At the r²SCAN+rVV10 shifted to the HSE06 gap level, C7H5NO5 (space group P-1) shows a long-wavelength refractive index of 1.87, an electronic contribution to the dielectric constant of 3.51, a RI at 589 nm of 1.97, a long-wavelength birefringence of 0.680, a 589 nm birefringence of 0.837 and a V_d of 11.